Relaxed structures from a DFT study of In on Al's site near the interface of amorphous Al2O3 on amorphous InGaZn4O7

They can include metastable forms and reference structures, such as a clean host or a free molecule. Learned potentials proposed many of the starting structures, and made any amorphous part.

A periodic cell (Al51Ga11In12O155Zn44, charge -1, net moment 1 μB), relaxed in HSE06:
273
Lattice="11 0 0 0 11 0 0 0 25.5228" pbc="T T T"
Zn 0.659 1.54 0.091
O 8.595 7.709 0.207
Al 10.556 4.626 0.312
Zn 2.196 7.076 0.425
Zn 5.081 8.701 0.42
Ga 6.739 0.408 0.546
Zn 10.517 7.846 0.491
O 7.083 9.646 0.597
In 7.519 5.849 0.668
O 3.165 8.942 0.745
Zn 8.671 2.273 1.382
O 2.996 5.681 1.415
O 5.975 7.224 1.432
O 10.512 1.557 1.764
O 4.055 1.864 1.764
O 7.687 3.955 1.953
O 6.96 1.3 2.128
O 10.829 4.464 2.076
O 0.886 7.579 2.111
In 7.766 8.414 2.162
In 5.715 3.104 2.339
Zn 4.47 6.499 2.417
O 8.58 6.52 2.547
Zn 1.35 5.651 2.557
Zn 2.4 8.91 2.61
Zn 10.721 10.888 2.71
O 9.577 9.322 2.955
O 1.712 10.7 2.984
Ga 3.109 0.971 3.055
Zn 0.34 2.768 3.147
O 4.859 4.828 3.317
In 8.898 4.773 3.611
Zn 10.553 7.699 3.592
O 3.808 7.922 3.624
O 7.001 9.578 3.668
O 2.18 2.427 3.816
Zn 6.366 0.614 3.894
O 4.429 10.991 3.87
O 5.655 2.488 4.399
O 1.929 5.478 4.444
Zn 5.309 8.943 4.452
Ga 8.7 10.007 4.612
O 10.312 0.174 4.731
O 10.189 3.374 4.665
In 3.382 3.874 4.691
Zn 5.774 5.688 4.834
O 0.963 8.424 4.886
O 9.947 6.324 4.996
Zn 2.622 7.308 5.084
Zn 1.09 10.387 5.057
O 7.592 4.989 5.284
O 7.733 0.404 5.402
O 6.375 7.351 5.543
In 0.349 4.828 5.742
Zn 4.288 0.468 5.751
O 8.959 8.644 5.827
Zn 9.445 1.56 5.918
Ga 8.159 6.855 5.895
O 4.657 4.628 6.093
O 2.418 0.202 6.205
In 6.481 3.213 6.205
O 5.122 9.733 6.219
In 10.789 7.983 6.616
O 1.825 3.586 6.661
O 3.265 7.719 6.855
Zn 6.666 10.797 6.937
O 5.4 1.447 7.05
Zn 1.533 1.658 7.021
O 8.217 2.454 7.175
Zn 5.33 8.102 7.215
O 0.567 6.176 7.419
Zn 2.78 9.585 7.458
O 10.721 1.461 7.597
O 0.791 9.401 7.648
O 8.715 6.878 7.735
Zn 4.691 5.111 7.979
O 6.263 4.039 8.212
Zn 2.326 6.804 8.253
Ga 1.976 3.84 8.52
O 5.603 6.756 8.546
O 6.793 9.671 8.492
Zn 4.249 1.189 8.591
Zn 9.718 2.865 8.55
Zn 0.049 10.841 8.664
Zn 7.011 2.36 8.815
Zn 7.318 5.634 8.827
O 2.573 2.131 8.909
Zn 10.252 5.729 8.938
O 3.849 10.307 8.936
O 3.121 5.12 9.127
In 8.354 8.509 9.117
O 0.406 4.014 9.427
O 8.798 4.477 9.365
O 9.508 10.131 9.727
O 2.418 7.71 9.904
O 5.691 1.42 9.953
O 8.58 2.05 10.104
Zn 5.716 10.251 10.109
O 10.47 7.12 10.273
O 1.182 10.986 10.281
O 7.545 7.114 10.421
Zn 5.537 7.296 10.402
In 2.855 9.623 10.691
Ga 8.565 0.376 10.841
In 2.157 1.711 10.987
Ga 8.432 3.695 11.114
Ga 1.104 7.266 11.07
Zn 3.474 5.125 11.218
O 4.771 8.858 11.257
Ga 5.413 2.484 11.408
O 6.617 3.9 11.385
Zn 0.404 4.413 11.386
Zn 10.794 9.985 11.395
O 7.159 10.438 11.42
O 3.716 3.202 11.541
Zn 8.993 6.965 11.719
O 3.486 0.329 11.827
O 9.601 4.95 11.864
O 4.948 6.154 11.952
O 1.194 8.819 12.044
O 1.707 5.778 12.076
O 9.791 0.42 12.198
O 0.727 2.666 12.16
O 9.392 8.648 12.669
Zn 6.474 5.316 12.787
O 8.472 2.656 12.922
Zn 4.725 7.859 12.982
Zn 7.739 9.588 13.041
Ga 10.191 1.977 13.118
O 5.63 1.646 13.153
Al 4.113 0.56 13.425
O 7.994 6.247 13.64
Zn 0.015 8.598 13.689
Zn 9.673 5.318 13.809
O 3.005 7.564 13.896
Al 2.007 6.099 14.032
Ga 7.112 2.436 14.128
Zn 4.299 3.276 14.059
O 6.319 8.326 14.126
Zn 1.555 2.73 14.152
O 2.732 4.462 14.249
O 3.174 1.689 14.284
O 6.172 4.078 14.347
O 0.231 6.704 14.262
O 4.217 10.017 14.345
O 10.584 3.792 14.397
O 0.174 1.295 14.452
O 7.204 10.623 14.637
O 1.225 9.665 14.82
Al 2.841 8.963 14.942
Al 7.558 7.333 14.985
Al 5.766 9.769 15.269
Al 0.36 0.027 15.56
O 7.766 1.883 15.787
O 9.001 7.877 15.872
Al 8.108 0.181 16.001
O 4.36 5.723 16.008
O 1.846 6.048 16.005
O 9.713 10.459 15.986
Al 10.771 3.81 16.113
Al 2.974 4.456 16.143
Al 5.883 4.779 16.059
Al 0.213 6.737 16.084
O 4.577 3.257 16.179
O 1.502 3.276 16.275
O 6.863 6.362 16.264
O 5.319 0.176 16.575
O 10.094 5.457 16.589
O 3.161 8.491 16.596
O 6.28 8.887 16.714
O 7.366 4.149 16.969
Al 9.727 8.994 16.981
O 0.945 0.53 17.056
Al 4.826 1.79 17.134
O 0.332 8.234 17.073
O 9.841 2.884 17.208
Al 3.478 6.534 17.383
Al 1.629 2.002 17.534
Al 7.943 2.554 17.525
Al 8.487 5.41 17.491
O 7.718 10.961 17.733
Al 6.407 7.469 17.815
Al 1.917 8.743 17.85
O 3.058 4.774 17.909
O 3.283 1.526 17.98
Al 6.049 10.241 17.995
O 6.157 2.324 18.238
O 4.996 6.587 18.434
O 7.747 6.595 18.595
O 2.393 7.254 18.599
O 9.491 9.428 18.688
O 1.073 2.96 18.91
O 2.194 10.092 18.926
O 8.796 1.875 19.045
Al 10.173 3.085 19.041
O 9.127 4.567 19.03
O 6.029 8.817 19.1
Al 8.915 0.119 19.228
O 5.07 0.099 19.363
Al 3.317 0.38 19.352
Al 2.495 4.231 19.447
Al 5.684 3.064 19.756
O 3.878 3.114 20.033
O 6.427 4.651 20.049
O 1.118 5.339 20.007
Al 8.183 5.596 20.131
Al 5.19 5.913 20.055
Al 10.018 8.493 20.078
O 0.741 8.445 20.208
O 10.677 0.253 20.296
Al 2.032 6.997 20.305
O 9.362 6.96 20.45
Al 1.201 10.178 20.537
O 3.551 5.587 20.573
Al 5.077 8.604 20.566
O 7.742 10.826 20.551
Al 6.087 0.331 20.908
O 2.496 0.436 20.948
O 10.452 3.075 20.873
O 3.349 8.315 20.933
O 5.724 2.023 21.185
O 5.889 7.109 21.185
Al 0.558 4.363 21.315
Al 10.662 1.485 21.618
O 9.477 9.149 21.64
O 5.336 9.927 21.679
Al 4.002 2.689 21.798
O 2.179 3.757 21.954
O 8.424 5.462 21.992
O 1.847 6.659 22.091
Al 9.054 7.227 22.177
Al 8.415 10.478 22.208
Al 3.261 5.349 22.437
O 9.19 1.122 22.497
O 0.931 10.083 22.464
O 4.654 4.109 22.694
Al 3.023 8.06 22.706
Al 2.218 0.415 22.843
O 0.915 1.754 22.854
O 10.864 4.758 22.912
O 6.833 0.279 22.961
O 3.747 1.42 23.012
O 4.218 6.796 23.105
Al 5.989 7.099 23.103
O 7.675 7.748 23.08
O 10.464 7.458 23.235
Al 8.977 4.508 23.336
O 7.535 3.338 23.387
Al 10.599 9.267 23.419
O 3.38 9.759 23.43
Al 5.189 10.294 23.436
Al 7.88 1.621 23.553
Al 0.867 6.382 23.634
Al 1.292 3.412 23.713
Al 5.954 4.115 23.899
O 8.938 9.897 23.878
O 2.247 5.1 23.988
O 5.831 8.711 24.124
O 1.983 7.838 24.186
O 6.39 5.754 24.289
Al 7.744 8.784 24.574
O 2.029 0.331 24.861
O 10.85 3.18 24.886
Al 2.102 9.547 24.895
O 5.2 0.125 25.078
O 8.995 4.925 25.053
O 0.286 9.405 25.118
In 3.827 1.624 25.203
O 2.262 2.903 25.183
O 8.024 1.434 25.262
O 5.174 3.477 25.375
O 0.372 6.122 25.4
Zn 3.388 4.463 25.519

A periodic cell (Al103Ga22In23O310Zn88), relaxed in HSE06:
546
Lattice="11 11 0 -11 11 0 0 0 25.5228" pbc="T T T"
Zn 3.408 4.465 0.007
Al 3.618 12.341 0.044
Zn 3.565 15.391 0.027
Zn 0.672 1.53 0.113
O -2.397 7.713 0.19
Zn 0.544 12.329 0.172
O 5.517 14.879 0.179
O -2.439 18.759 0.178
Al -0.441 4.645 0.35
Al -0.298 15.569 0.299
Zn 2.213 7.046 0.403
Zn -0.473 7.91 0.422
Zn 5.095 8.633 0.377
Zn -5.916 8.694 0.388
Zn 2.238 18.001 0.371
Ga -4.222 11.427 0.512
Ga 6.63 11.484 0.516
Zn -0.48 18.857 0.472
O -3.884 9.669 0.576
O 6.984 9.711 0.578
In -3.382 16.853 0.639
In -3.51 5.83 0.673
O -7.822 8.895 0.733
O 3.205 8.868 0.774
O 3.004 5.679 1.433
O -5.021 7.23 1.418
O 6.025 7.193 1.426
Zn 8.688 13.246 1.392
Zn -2.371 13.327 1.392
O 2.993 16.615 1.411
O 3.968 12.855 1.698
O -0.479 1.567 1.804
O -0.568 12.554 1.819
O -6.949 12.892 1.768
O -3.191 3.924 2.043
O -3.306 15.011 1.988
O -0.149 4.499 2.116
O 0.872 7.62 2.098
In -3.239 8.423 2.134
In 7.762 8.455 2.113
O -4.05 12.335 2.099
O 6.882 12.336 2.119
O -0.146 15.461 2.086
O 0.883 18.575 2.111
In -5.293 14.136 2.299
In 5.753 14.178 2.26
Zn 4.486 6.521 2.397
Zn 4.449 17.522 2.378
O -2.308 17.586 2.539
Zn 1.357 5.701 2.558
O -2.435 6.541 2.566
Zn -8.63 8.917 2.586
Zn 2.391 8.919 2.621
Zn 1.359 16.678 2.56
Zn -0.296 10.899 2.794
Zn 10.786 10.892 2.768
O -9.266 10.721 2.862
O -1.445 20.374 2.932
O -1.447 9.337 2.965
Ga -7.905 11.966 3.035
O 1.677 10.69 3.055
Ga 3.063 11.966 3.053
Zn 0.339 13.79 3.145
Zn 0.354 2.785 3.151
O -6.139 15.844 3.305
O 4.9 15.876 3.292
Zn -0.496 18.71 3.549
In -2.066 4.796 3.629
Zn -0.472 7.706 3.572
O -7.21 7.925 3.608
O 3.805 7.916 3.626
O -4.031 9.579 3.645
O 6.968 9.573 3.636
In -2.065 15.823 3.612
O 2.193 2.44 3.818
O 2.182 13.453 3.792
O -6.569 11.011 3.861
O 4.398 11.009 3.851
Zn -4.648 11.632 3.863
Zn 6.306 11.632 3.86
O 1.946 5.48 4.44
Zn 5.311 8.922 4.449
Zn -5.731 8.97 4.432
O -5.338 13.515 4.375
O 5.534 13.542 4.361
O 1.967 16.453 4.435
Ga -2.35 9.988 4.607
Ga 8.66 10.018 4.573
In 3.464 14.859 4.612
O -0.779 3.387 4.69
In 3.401 3.879 4.651
O -0.794 14.411 4.654
Zn -5.226 5.715 4.827
O -0.722 11.154 4.785
O 10.29 11.169 4.765
Zn -5.239 16.689 4.829
O 0.939 8.387 4.888
O 0.916 19.387 4.871
O -1.036 6.302 5.001
O -1.031 17.301 5.024
Zn 2.621 7.319 5.086
Zn 2.599 18.322 5.061
Zn 1.038 10.34 5.163
O -3.41 4.997 5.288
O 7.685 11.425 5.345
O -3.408 16.018 5.261
Zn -10.075 10.299 5.381
O -3.31 11.387 5.401
O 6.34 7.349 5.554
O -4.636 7.363 5.558
In 0.377 4.838 5.736
Zn -6.728 11.485 5.731
Zn 4.262 11.455 5.739
In 0.392 15.821 5.724
O -2.071 19.623 5.748
O -2.059 8.611 5.788
Ga -2.863 6.845 5.902
Zn 9.429 12.564 5.914
Ga -2.877 17.863 5.891
Zn -1.588 12.497 5.973
O -6.356 15.62 6.079
O 4.644 15.644 6.077
O -5.935 9.727 6.217
O 5.112 9.738 6.197
O -8.58 11.231 6.213
O 2.408 11.215 6.219
In -4.525 14.21 6.191
In 6.446 14.215 6.184
In -0.248 7.947 6.615
In -0.275 18.901 6.602
O 1.813 3.603 6.669
O 1.792 14.578 6.686
O 3.239 18.721 6.839
O 3.252 7.731 6.857
Zn -4.381 10.783 6.933
Zn 6.652 10.807 6.908
Zn 1.535 1.678 7.033
O -5.616 12.452 7.033
O 5.377 12.451 7.025
Zn 1.521 12.656 7.048
O 8.188 13.447 7.143
Zn -5.663 8.102 7.217
Zn 5.328 8.136 7.24
O -2.791 13.463 7.163
O 0.561 6.163 7.418
Zn -8.179 9.589 7.435
O 0.565 17.144 7.424
O 0.722 20.497 7.424
O 0.742 9.454 7.538
Zn 2.753 9.583 7.471
O -0.287 1.476 7.586
O -0.296 12.463 7.614
O -2.264 6.894 7.73
O -2.253 17.923 7.715
Zn 4.692 5.117 7.966
Zn 4.68 16.104 7.97
Zn 2.328 6.792 8.245
O 6.251 15.033 8.191
O -4.733 15.051 8.183
Zn 2.334 17.781 8.233
Zn -1.298 2.855 8.543
Ga 1.974 3.846 8.529
O -5.405 6.744 8.54
O 5.607 6.758 8.539
O -4.233 9.629 8.467
O 6.776 9.654 8.451
Ga 1.965 14.835 8.536
Zn -6.756 12.195 8.589
Zn 4.239 12.182 8.584
Zn -1.285 13.863 8.569
Zn 0.048 21.837 8.645
Zn 0.037 10.832 8.67
Zn -3.695 5.622 8.835
Zn -3.996 13.379 8.816
Zn 6.996 13.36 8.803
Zn -3.685 16.636 8.842
O -7.157 10.312 8.934
O 3.838 10.3 8.928
O -8.439 13.13 8.89
O 2.564 13.125 8.909
Zn -0.758 5.722 8.959
Zn -0.744 16.717 8.965
O 3.124 5.129 9.111
In -2.657 8.505 9.142
In 8.336 8.52 9.143
O 3.114 16.12 9.121
O -2.213 4.462 9.341
O 0.397 4.019 9.417
O 0.397 15.008 9.441
O -2.209 15.479 9.359
O -1.505 10.133 9.713
O 9.52 10.127 9.697
O 2.349 18.754 9.841
O 2.36 7.741 9.866
O -5.307 12.418 9.94
O 5.687 12.403 9.94
Zn -5.294 10.242 10.099
Zn 5.706 10.24 10.095
O 8.563 13.038 10.079
O -2.433 13.055 10.096
O -0.554 7.134 10.268
O -9.821 10.966 10.25
O 1.175 10.976 10.271
O -0.543 18.129 10.268
O -3.462 7.09 10.415
Zn -5.469 7.279 10.4
Zn 5.534 7.277 10.404
O -3.455 18.097 10.414
In -8.146 9.615 10.695
In 2.849 9.616 10.698
Ga -2.441 11.381 10.838
Ga 8.573 11.368 10.825
In -8.848 12.692 10.975
In 2.147 12.699 10.994
Ga -2.576 3.677 11.106
Ga 1.085 7.269 11.066
Ga -2.573 14.691 11.126
Ga 1.097 18.269 11.062
Zn 3.472 5.105 11.241
O -6.236 8.842 11.246
O 4.764 8.844 11.243
Zn 3.474 16.109 11.239
Zn 0.403 4.397 11.385
Zn -0.219 9.984 11.407
O -3.838 10.415 11.394
O 7.19 10.373 11.367
Ga -5.593 13.481 11.403
Ga 5.407 13.469 11.399
O -4.391 14.902 11.372
O 6.607 14.891 11.358
Zn 0.411 15.412 11.407
Zn -0.205 20.977 11.406
O -7.298 14.182 11.478
O 3.709 14.187 11.518
Zn -2.02 6.965 11.736
Zn -2.011 17.957 11.732
O -1.405 4.935 11.839
O -7.517 11.318 11.823
O 3.484 11.32 11.822
O 4.95 6.142 11.948
O -1.396 15.945 11.864
O 1.702 5.77 12.044
O -6.055 6.15 11.952
O 1.192 8.819 12.043
O 1.206 19.814 12.044
O 0.729 2.652 12.146
O 1.715 16.785 12.06
O -1.209 11.437 12.181
O 9.796 11.427 12.175
O 0.732 13.668 12.169
O -1.606 8.666 12.651
O -1.585 19.648 12.655
Zn -4.529 5.3 12.775
Zn -4.53 16.304 12.801
O -2.536 2.639 12.895
O -2.536 13.649 12.908
Zn 4.726 7.847 12.982
Zn -6.262 7.861 12.989
Zn -3.26 9.6 13.041
Zn 7.749 9.572 13.03
Ga -0.808 1.978 13.123
O -5.371 12.646 13.142
O 5.633 12.627 13.135
Ga -0.81 12.985 13.131
Al -6.88 11.545 13.422
Al 4.114 11.542 13.423
O -3.004 6.243 13.611
O -2.998 17.246 13.632
Zn 0.013 8.6 13.691
Zn 0.029 19.578 13.699
Zn -1.336 5.287 13.79
Zn -1.326 16.306 13.821
O 2.993 7.54 13.868
O 3.023 18.557 13.907
Al 1.991 6.075 14.019
Zn 1.569 2.699 14.142
O -4.657 8.337 14.12
O 6.331 8.321 14.106
Ga -3.883 13.428 14.132
Ga 7.113 13.421 14.114
Zn -6.683 14.252 14.116
Zn 4.302 14.268 14.068
Al 2.025 17.096 14.052
O 2.735 4.438 14.217
O 0.205 6.688 14.203
Zn 1.562 13.712 14.168
O -6.767 10.005 14.349
O 4.219 9.992 14.336
O -7.814 12.669 14.288
O 3.184 12.678 14.281
O 6.178 15.068 14.332
O 2.731 15.455 14.251
O 0.247 17.681 14.275
O 0.191 1.26 14.429
O -0.438 3.749 14.376
O 0.193 12.265 14.432
O -0.451 14.757 14.411
O -4.815 15.071 14.359
O 7.215 10.617 14.617
O -3.792 10.653 14.628
O 1.233 9.645 14.842
O 1.238 20.641 14.827
Al 2.846 8.925 14.934
Al -3.425 7.325 14.971
Al -8.143 8.951 14.964
Al -3.441 18.323 14.99
Al -5.213 9.778 15.275
Al 5.779 9.756 15.253
Al -10.628 11.008 15.558
Al 0.364 11.018 15.566
O -1.947 7.836 15.833
O -3.209 12.9 15.789
O 7.784 12.871 15.765
O 1.782 6 15.948
O -1.991 18.86 15.873
O 4.34 5.702 15.995
Al 0.156 6.723 16.027
O -1.29 10.436 15.966
O 9.724 10.439 15.979
Al -2.88 11.194 15.999
Al 8.123 11.166 15.987
Al 5.892 15.777 16.049
O 4.362 16.709 16.025
O 1.867 17.044 16.028
Al -0.229 3.789 16.095
Al 2.943 4.461 16.127
Al -0.236 14.795 16.127
Al -5.112 15.777 16.077
Al 0.231 17.727 16.101
O -4.142 6.367 16.244
O -6.411 14.247 16.19
O 4.586 14.252 16.16
Al 2.983 15.445 16.162
O -4.184 17.369 16.244
O 1.501 3.252 16.256
O 1.499 14.281 16.272
O -0.927 5.426 16.551
O 3.174 8.408 16.573
O -7.826 8.48 16.619
O -5.672 11.174 16.583
O 5.328 11.161 16.55
O -0.88 16.446 16.61
O -4.644 8.906 16.71
O 6.311 8.881 16.701
O -3.623 4.145 16.951
Al -1.269 8.974 16.964
O -3.612 15.16 17
Al -1.267 19.98 16.987
O 0.325 8.191 17.056
O -10.042 11.512 17.053
O 0.899 11.564 17.065
Al 4.843 12.782 17.102
O 0.341 19.223 17.087
O -1.15 2.867 17.203
Al -6.169 12.787 17.154
O -1.156 13.898 17.254
Al 3.526 6.512 17.396
Al 3.479 17.514 17.406
Al 1.633 1.989 17.529
Al -2.505 5.399 17.484
Al 1.622 13.017 17.537
Al 7.965 13.543 17.501
Al -3.052 13.545 17.551
Al -2.449 16.367 17.553
O -3.269 11.019 17.739
O 7.731 10.958 17.723
Al 6.424 7.45 17.8
Al -4.587 7.474 17.808
Al 1.915 8.655 17.813
O 3.044 4.766 17.896
O 3.289 12.536 17.93
O 3.077 15.74 17.943
Al 1.927 19.726 17.874
Al 6.068 10.227 17.971
Al -4.926 10.257 18.002
O -7.715 12.527 17.997
O 6.176 13.323 18.195
O -4.843 13.338 18.254
O 5.03 6.547 18.433
O -5.998 6.59 18.438
O -3.235 6.603 18.571
O 2.433 7.214 18.608
O -3.225 17.59 18.583
O 2.391 18.229 18.625
O -1.524 9.431 18.662
O -1.495 20.429 18.694
O 2.208 10.043 18.813
O 1.077 2.958 18.899
O -8.792 10.078 18.947
O 1.098 13.947 18.933
Al -0.821 3.082 19.044
O -1.861 4.569 19.024
O 8.799 12.874 19.044
O -4.985 8.825 19.087
O 5.996 8.809 19.086
O -2.205 12.902 19.093
Al -0.8 14.079 19.103
O -1.833 15.576 19.107
Al -2.064 11.141 19.236
Al 8.931 11.119 19.23
Al 3.325 11.337 19.232
O 5.081 11.116 19.315
Al 2.48 4.219 19.43
O -5.917 11.114 19.368
Al -7.675 11.376 19.364
Al 2.525 15.192 19.499
Al 5.746 14.084 19.706
Al -5.312 14.084 19.77
O -4.546 4.678 20.033
O 1.129 5.326 20.029
Al -0.995 8.489 20.042
Al -2.808 5.601 20.123
Al -5.805 5.92 20.06
Al 5.193 5.927 20.08
O 0.732 8.415 20.114
O -7.122 14.147 20.053
O 3.954 14.085 20.093
O -4.566 15.67 20.076
O 1.14 16.299 20.062
Al -0.975 19.511 20.098
Al -2.821 16.625 20.158
O 0.748 19.435 20.239
Al 2.043 6.984 20.312
O -0.325 11.251 20.255
O 10.686 11.251 20.303
Al 2.025 17.967 20.334
O -1.646 6.97 20.441
Al 1.178 10.145 20.398
O -1.659 17.994 20.475
O 3.553 5.622 20.606
Al -5.934 8.62 20.559
Al 5.059 8.632 20.575
Al -9.789 10.174 20.556
O -3.246 10.828 20.554
O 7.754 10.803 20.551
O 3.582 16.543 20.62
Al 6.102 11.331 20.843
O 2.445 11.417 20.768
O -0.53 3.073 20.875
Al -4.901 11.348 20.913
O -0.469 14.029 20.942
O -7.652 8.291 20.956
O 3.323 8.358 20.96
O -8.499 11.44 20.96
O 5.92 13.054 21.13
O -5.114 7.13 21.173
O 5.863 7.144 21.202
O -5.277 13.04 21.197
Al 0.566 4.356 21.341
Al 0.575 15.363 21.412
Al -0.331 1.484 21.629
O -1.473 9.169 21.62
O -5.668 9.945 21.675
O 5.313 9.976 21.66
Al -0.245 12.427 21.654
O -1.51 20.173 21.667
Al 4.277 13.611 21.828
Al -6.994 13.713 21.82
O 2.187 3.771 22.001
O -2.553 5.482 21.997
O 2.188 14.745 22.02
O -2.642 16.534 22.023
O 1.832 6.684 22.11
O 1.857 17.608 22.125
Al -1.936 7.243 22.165
Al -2.569 10.474 22.204
Al 8.405 10.496 22.224
Al -1.972 18.284 22.198
O 0.965 10.052 22.337
Al 3.261 5.377 22.464
O -10.065 10.099 22.48
O -1.747 12.114 22.519
O 9.188 12.137 22.498
Al 3.292 16.306 22.49
Al 2.359 11.312 22.554
Al -7.966 8.032 22.726
Al 2.976 8.095 22.728
O 3.969 12.134 22.749
O -6.346 15.135 22.733
O 4.722 15.044 22.814
O 0.914 1.764 22.878
O -0.132 4.759 22.941
Al -8.78 11.422 22.853
O 1.079 12.6 22.916
O -0.215 15.805 22.948
O -3.32 7.846 23.001
O -4.141 11.295 22.951
O 6.83 11.311 23.006
O -7.245 12.424 23.021
O -6.757 6.775 23.128
O 4.198 6.846 23.148
Al -4.988 7.138 23.063
Al 5.961 7.184 23.108
O 7.636 7.844 23.076
O -0.539 7.475 23.247
Al -0.37 9.291 23.341
Al -2.04 15.556 23.317
O -0.556 18.473 23.263
Al -2.024 4.544 23.36
O -7.612 9.748 23.444
Al -5.812 10.306 23.429
Al 5.077 10.566 23.379
O -3.461 14.357 23.369
O 7.565 14.36 23.43
Al -0.405 20.286 23.43
O 3.26 9.856 23.478
Al -3.095 12.64 23.526
Al 0.856 6.39 23.649
Al 7.895 12.641 23.569
Al 0.838 17.349 23.639
Al 1.298 3.421 23.741
Al 1.661 14.249 23.75
O -2.028 9.907 23.865
O 8.942 9.94 23.899
Al -5.025 15.154 23.912
O 2.249 5.136 24.022
Al 6.04 15.18 24.008
O -5.155 8.73 24.115
O 5.755 8.854 24.087
O 2.284 16.063 24.068
O -4.489 5.837 24.208
O 1.95 7.881 24.215
O 1.971 18.829 24.183
O -4.555 16.799 24.286
Al -3.234 8.798 24.55
Al 7.685 8.881 24.558
O 3.023 13.723 24.756
O -0.117 3.192 24.946
Al -8.894 9.535 24.902
O -8.955 11.328 24.881
Al 2.124 9.588 24.99
O -2.001 4.925 25.092
O 0.302 9.538 25.058
O -5.773 11.148 25.067
O 5.04 11.402 25.083
O 0.395 14.145 25.066
O -1.917 15.725 25.096
O 0.291 20.419 25.127
O 2.295 2.913 25.184
O -2.928 12.467 25.245
In -7.167 12.617 25.209
O 7.998 12.444 25.285
O 0.36 6.148 25.417
O -5.778 14.524 25.418
O 0.363 17.135 25.41
O 2.17 11.321 25.515
